First-principles data

Q: What does r2SCAN+rVV10 give for HfCl4 adsorbed on θ-TaN(0001), with a full layer of NH in the places of the next N (coverage 1.12 per nm², intact) (remark: an idealized termination)?
A: The energy cost of deforming the surface to its adsorbed geometry is 1.07 eV, the E_def(adsorbate) is 3.30 eV, the interaction term of the adsorption energy, with adsorbate and surface in their deformed geometries is -5.89 eV, the Ec^nl contribution to E_ads is -0.73 eV, the ΔE_ZPE on adsorption is 0.02 eV and the highest harmonic vibrational frequency of the adsorbate is 307 cm-1.

Task: estimate the optB88-vdW on rev-vdW-DF2 geometries result for an ordered monolayer of the amine C12H27N (R-NH2 → RNH2*, R = dodecyl) on clean monoclinic WO₃(001) (remark: this kind of calculation missed its lab check).
Answer: grafting density σ with the lower energy per molecule (tested at 1.84 and 3.69) 3.69 molecules/nm²

Task: estimate the r2SCAN+rVV10//rev-vdW-DF2 result for SiCl + H → HCl + Si (all species adsorbed on Si-terminated IrSi(011), cell axes b < a < c) (remark: the same calculation in rev-vdW-DF2 missed its lab check).
Answer: activation barrier from reactants adsorbed at infinite separation 1.78 eV

Q: What does r2SCAN meta-GGA give for the aluminum vacancy in sapphire (alumina) (total magnetic moment 3 μB for q = +2 and 2 μB for q = +1) (remark: the same atoms are lower as another defect; the spin is unsure; such values missed their lab check)?
A: The effective phonon frequency ħΩ for charge state +2 in the +2/+1 configuration coordinate diagram is 47 meV, the reorganisation energy λ for q = +1, starting at the q = +2 equilibrium geometry is 0.86 eV, the Huang–Rhys S of the final charge state +1 after a vertical transition at the geometry of charge state +2 is 12, the effective phonon frequency ħΩ for charge state +1 in the +2/+1 configuration coordinate diagram is 57 meV and the emission linewidth at 0 K for electron capture by the +2 charge state is 0.57 eV.

Q: What does HSE06 on r2SCAN geometries give for a Ga atom (bonded to 5 O; 3.72 Å from the defect) at an O vacancy holding two H (charge +2; as one H on metal and a hydroxyl; the missing O was bonded to 1 In and 2 Ga; nearest metals Ga at 1.8 Å, In at 2.1 Å, Ga at 2.2 Å, In at 3.3 Å and Ga at 3.6 Å) in amorphous indium gallium oxide with an atomic In:Ga ratio of 1:2 (remark: such values missed their lab check; a learned potential made the glass; the structure isn't a minimum in HSE06)?
A: The ⁷¹Ga quadrupole coupling constant (C_Q) is 11.3 MHz.

Q: What does PBE0-D3(BJ)/SMD//B3LYP-D4 give for the wet-etch reaction in which aqueous OH⁻ breaks the Ge-Ge bond of germanium modeled as a GeH(GeH₃)F-GeH₃ cluster (associative pathway, 3 additional explicit waters, etchant concentration 1 mol/L) (remark: this method missed its lab check; ωB97M-V's barriers for Ge and SiGe are far above those from measured etch rates)?
A: The Gibbs free energy of activation ΔG‡ at 25 °C for the greatest climb from the reactants or any previously reached minimum is 80.6 kJ/mol and the log10 of the per-bond transition state theory rate in s⁻¹ at 25 °C in 1 M etchant is -1.3.

Q: What does r2SCAN+rVV10 give for the reaction H* + H* → H2(g) (recombinative desorption) at an atom of a step's edge and the lower terrace's nearest (C-H and Si-H) on stepped H-terminated 4H-SiC(0001) surface with bilayer-high steps (2.62 nm² surface cell) (remark: this method missed its lab check on barriers)?
A: The activation energy Ea is 3.79 eV and the ΔE‡_rev (adsorbed products) is 0.19 eV.

Task: estimate the r2SCAN+rVV10 result for a free-standing (10-10) film of 2 cation layers cut from hexagonal (P-3m1) La2O3 (indexed on a 3.9 × 3.9 × 6.1 Å cell, bare) (remark: this method missed its lab check; it may have no barrier to the lower form; only metastable).
Answer: relative change in interlayer spacing from the bulk value for cation layers 1 and 2 (layer 1 at the surface, mean of the two faces) -1.5 %

Q: What does ωB97M-V//ωB97X-D3(BJ) give for the gas-phase dissociation C6F12O⁻ → CF3CFC(O)CF2CF3 + CF3⁻ (parent molecule: perfluoro(2-methyl-3-pentanone)) (remark: not checked against measurements)?
A: The D(0 K) is 3.28 eV.

Q: What does ωB97M-V//ωB97X-D3(BJ) give for the gas-phase ion-pair formation e⁻ + 1,3,5-C6H3F3 → C6H3F2⁺ (SMILES Fc1c[c]cc(F)c1) + F⁻ + e⁻ (parent molecule: 1,3,5-trifluorobenzene) (remark: not checked against measurements)?
A: The minimum energy thermochemically required for the reaction at 0 K is 10.98 eV.

Task: estimate the r2SCAN meta-GGA result for the 24 Zn atoms in low-density a-InGaZnO₄ (ρ = 5.53 g/cm³) (quenched, defect-free, sample ID 5) (remark: such values missed their lab check; a learned potential made the glass).
Answer: all-site mean magnitude of C_Q (eQV_zz/h) for ⁶⁷Zn 24.7 MHz, average absolute ⁶⁷Zn NQCC (C_Q) across the 16 sites bonded to 4 O atoms 23.4 MHz and average absolute ⁶⁷Zn NQCC (C_Q) across the 6 sites bonded to 5 O atoms 22.3 MHz

Q: What does DD-PBE0 give for an O vacancy holding two H in amorphous In-Ga-Zn oxide (In:Ga:Zn = 2:1:3) (remark: a learned potential made the glass; not checked against measurements)?
A: The std. dev. of ΔEr per H over sites, vacancy filled from H₂ gas, charge 0 when empty and 0 when filled, Fermi level at the conduction band minimum is 0.34 eV and the std. dev. of ΔEr per H over sites, vacancy filled from H₂ gas, charge +2 when empty and 0 when filled, Fermi level at the conduction band minimum is 0.24 eV.

Task: estimate the rev-vdW-DF2 result for the band of the symmetric Ti-O stretch of O bonded to three Ti (the highest in wavenumber of 3 such; one mode per cell) on TiN(111), with a full layer of O in the places of the next N (cell area 0.9 nm²) (remark: not checked against measurements; an idealized termination).
Answer: IR band intensity per simulation cell (electric field along the surface normal) 120 km/mol

Task: estimate the rev-vdW-DF2 result for the decomposition of surface-bound SiH₃Cl to surface-bound SiH₂Cl and hydrogen adatom on Cu(111) (remark: not checked against measurements).
Answer: reaction energy relative to isolated adsorbed species, without coadsorbate interactions -0.43 eV

Task: estimate the ωB97M-V/SMD//B3LYP-D4 result for the silicon nitride wet-etch step in which water, aided by H₃PO₄, cleaves the Si-N bond of the model cluster Si(NHSiH₃)₂(NH₂)-NHSiH₃ in aqueous solution (associative alternative to the lowest reaction path identified, at 1 M etchant with 3 more explicit waters) (remark: this method missed its lab check; ωB97M-V's Si-N barriers are far below those from measured etch rates).
Answer: Gibbs free energy of activation ΔG‡ at 25 °C for the greatest climb from the reactants or any previously reached minimum 33.6 kJ/mol

Task: estimate the transition-state theory on HSE06-D3(BJ)//r2SCAN+rVV10 result for the reaction O-[C4H12NSi]* + Zr(NMe2)4 → O-Zr(NMe2)3* + [C4H12NSi]NMe2 (Zr(NMe2)4 = tetrakis(dimethylamido)zirconium) at a full inhibitor layer of bis(dimethylamino)dimethylsilane (bound by SiMe2(NMe2)2 + H* → SiC4H12N* + C2H7N; 2.1 per nm²) on amorphous SiO₂ film surface with an areal OH density of 4.1/nm² (A = 1.45 nm², P = 10 Pa) (remark: not checked against measurements; an unconfirmed saddle; one patch of a glass that a learned potential made; the slab has a lower form; with estimated vibrations).
Answer: log10 of the surface reaction rate constant relative to the adsorbed state, k in s⁻¹, T = 250 °C -11.3

Q: What does r2SCAN+rVV10 give for the reaction H* + H* → H2(g) (recombinative desorption; both atoms leave one Si atom) with both atoms from the first of two neighbouring top atoms that aren't dimerised (SiH-H and SiH-H) on Si(001)-(2×1)-H surface with the in-plane lattice strained +1.5% from its unstrained value (2.44 nm² surface cell)?
A: The ΔE_ZPE of activation is -0.06 eV and the ZPE correction to the reaction energy, with separated products as the final state is -0.15 eV.

Task: estimate the B2GP-PLYP-D3(BJ)//ωB97X-D3(BJ) result for the F-loss channel forming IrOF₂⁻ in DEA to gaseous IrOF₃ (remark: not checked against measurements).
Answer: minimum energy thermochemically required for the reaction at 0 K 0.17 eV

Q: What does r2SCAN+rVV10//rev-vdW-DF2 give for C₂H₆ on the (211) surface of iridium (remark: the same calculation in rev-vdW-DF2 missed its lab check)?
A: The Ead (negative = bound) is -0.57 eV and the ΔE_form (ref. CH₄(g) and H₂(g)) is 0.24 eV.

Q: What does ωB97M-V//ωB97X-D3(BJ) give for the reactant complex of the gas-phase ligand exchange Nb(CH3)3Cl2 + AlCl3 → Nb(CH3)2Cl3 + Al(CH3)Cl2 (singlet) (remark: not checked against measurements)?
A: The ΔH(298 K) relative to separated reactants is -73.8 kJ/mol.

Q: What does a collision-limit estimate on PBE0-D3(BJ) give for the gas-phase reaction Sn(tBu)Cl3 → SnCl3 + tBu (remark: not checked against measurements)?
A: The log10 of the upper limit to the high-pressure-limit rate constant (s⁻¹) at 200 °C is -6.0, the log10 of the upper limit to the high-pressure-limit rate constant (s⁻¹) at 300 °C is -1.4 and the log10 of the upper limit to the high-pressure-limit rate constant (s⁻¹) at 400 °C is 1.8.

Q: What does HSE06 on r2SCAN geometries give for a Zn atom (bonded to 4 O; 1.46 Å from the defect) at an O vacancy holding one H (charge -1; as H on metal; the missing O was bonded to 1 In, 2 Ga and 1 Zn; nearest metals Zn at 1.5 Å, Ga at 1.8 Å, Ga at 2.1 Å, Zn at 2.6 Å and In at 3.6 Å) in amorphous multicomponent oxide with In, Ga and Zn cations in a mole ratio of 2:3:1 (remark: such values missed their lab check; a learned potential made the glass; metals trap two of the electrons, and in HSE06 such forms are almost never as stable as charge +1)?
A: The ⁶⁷Zn NQCC (C_Q) is 6.9 MHz.

Task: estimate the DFT (PBEsol) result for GeNi₂Sr (space group P6₃/mmc, no. 194) (remark: not checked against measurements).
Answer: ρ₀λ product along a (constant mean free path approximation) 7.32 ×10⁻¹⁶ Ω m², (ρ₀λ)_c, constant mean free path 76.3 ×10⁻¹⁶ Ω m² and direction-averaged ρ₀λ product (constant mean free path approximation) 10.5 ×10⁻¹⁶ Ω m²

Q: What does optB88-vdW//r2SCAN+rVV10 give for the reaction [C4H7O]* + MoOCl4 → Cl* + [C4H7O]MoOCl3* at a full inhibitor layer of butanal (bound by butanal → C4H7O* + ½ H2; 4.0 per nm²) on clean tungsten (110) surface (1.48 nm² supercell) (remark: not checked against measurements; the top may be a constrained point on the way into the layer)?
A: The transition-state energy relative to the separated reactants is -1.03 eV.

Q: What does r2SCAN+rVV10//rev-vdW-DF2 give for the Si₃H₈* + Br* -> SiH₃SiH₂SiH₂* + HBr* step on the Si-terminated tetragonal MoSi₂(112) slab (remark: not checked against measurements)?
A: The reaction energy relative to isolated adsorbed species, without coadsorbate interactions is 0.65 eV.

Task: estimate the PBEsol + non-self-consistent spin-orbit coupling on rescaled r2SCAN geometries result for an isolated [100] nanowire with a diameter of 0.95 nm, made of AlPt (space group P2₁3, no. 198) (24 atoms per unit cell, composition Al₁₂Pt₁₂, T = 300 K, transport along the wire axis) (remark: not checked against measurements; very sensitive to the Fermi level).
Answer: G_ball (ΔEF = -0.2 eV) 3.30 G₀, G_ball (ΔEF = -0.1 eV) 2.07 G₀, G_ball (ΔEF = +0.1 eV) 4.08 G₀ and G_ball (ΔEF = +0.2 eV) 3.04 G₀

Task: estimate the r2SCAN+rVV10//rev-vdW-DF2 result for the reaction Ru(chd)(CO)3* → Ru(CO)3* + chd* on Ru(0001) precovered with 7.5 H per nm² (1.59 nm² cell, chd: 1,3-cyclohexadiene) (remark: the same calculation in rev-vdW-DF2 missed its lab check on clean surfaces' barriers; DFT didn't follow the whole path).
Answer: Ea from the adsorbed reactant 1.88 eV and TS energy vs. gas-phase reactant -2.27 eV

Task: estimate the r2SCAN+rVV10 result for butanal adsorbed on bare Mo(110) (associative (non-dissociative) adsorption at 0.89 nm⁻²) (remark: this method missed its lab check).
Answer: energy of adsorption, negative when adsorption is favorable -2.60 eV

Task: estimate the r2SCAN meta-GGA result for a zirconium-on-silicon antisite in zirconium disilicide (space group Cmcm, no. 63) (Wyckoff multiplicity 4, site symmetry m2m, lowest such form found).
Answer: relaxation volume in a 96-site supercell 13.0 Å³ and Bader charge on the Zr antisite 0.91 e

Task: estimate the CCSD(T)//PBE0-D3(BJ) result for the gas-phase reaction ZnH2 + H2S → ZnH(SH) + H2 (remark: not checked against measurements).
Answer: enthalpy change of the reaction at 298 K -85.2 kJ/mol

Task: estimate the rev-vdW-DF2 result for Ni(iPr-amd)2 adsorbed on Al/Ni-terminated NiAl(110) precovered with 0.6 iPr-amd per nm² (1.64 nm² cell, iPr-amd: N,N'-diisopropylacetamidinate).
Answer: Bader charge on the adsorbate (net) 0.02 e, adsorbate-induced work function change -0.44 eV and highest harmonic wavenumber of the adsorbate 3056 cm-1

Q: What does binary-encounter-Bethe (BEB) theory on Hartree-Fock orbitals with an ωB97M-V threshold give for gaseous TaMe2 (name: dimethyltantalum) (remark: not checked against measurements; Hartree-Fock's electronic state may differ from DFT's)?
A: The total cross section for ionization by electron impact at 8 eV is 0.298 Å², the total cross section for ionization by electron impact at 10 eV is 1.16 Å², the total cross section for ionization by electron impact at 12 eV is 2.11 Å², the total cross section for ionization by electron impact at 15 eV is 3.63 Å², the total cross section for ionization by electron impact at 20 eV is 6.48 Å² and the total cross section for ionization by electron impact at 30 eV is 9.85 Å².